DFT results

Within r2SCAN meta-GGA, an O atom (bonded to 1 In, 2 Ga and 1 Zn; 2.62 Å from the defect) at an O vacancy (charge 0; the missing O was bonded to 1 In, 1 Ga and 2 Zn; nearest metals Zn at 1.7 Å, Zn at 1.7 Å, Ga at 1.7 Å, In at 2.4 Å and In at 3.4 Å) in a-InGaZnO4 cooled at a rate of 270 × 10¹² K/s (remark: not checked against measurements; a learned potential made the glass; includes a lasting rearrangement of the glass; with the core hole its sign may differ) is found to have an initial-state O 1s core-level shift (CLS) from the mean O binding energy in the defect-free film of -0.14 eV and an initial-state chemical shift of the O 1s XPS binding energy from the same atom's defect-free value of -0.47 eV.